the surface reaction Al(CH<sub>3</sub>)<sub>3</sub>Cl(ads) + RuCl(CO)<sub>3</sub>(ads) → Ru(CH<sub>3</sub>)Cl(CO)<sub>3</sub>(ads) + Al(CH<sub>3</sub>)<sub>2</sub>Cl(ads) on Ru(0001) was studied in rev-vdW-DF2 (remark: this method puts whole depositions too far uphill; a bond is so stretched that an adsorbate may be little more than its pieces), where its reaction energy (each species adsorbed separately) equals 0.96 eV.

the reaction Rh(CH2CHCHCH2)(Cp)* + H* → Rh(CH2CHCHCH2)* + CpH* on Rh(211) was studied in RPBE//rev-vdW-DF2 (remark: this method puts whole depositions too far uphill), where its reaction energy (each species adsorbed separately) equals -1.39 eV.